Computed values

GaNi2Sc4Ge4(110) surface (#12), 3.8 Å film / PBEsol / density of states N(E) averaged over approximately EF ± 0.2 eV: 0.851 states/eV per atom
Ba2SrAg (R3m) / r²SCAN+D3(BJ)-ATM / density of states N(E) averaged over approximately EF ± 0.2 eV: 1.202 states/eV per atom / average vF: 2.228 10⁵ m/s